Simulation summary

[DFT-r2SCAN] Mg1 O4 Si1 V1(110) in #91: surface formation energy = 1.55 J/m²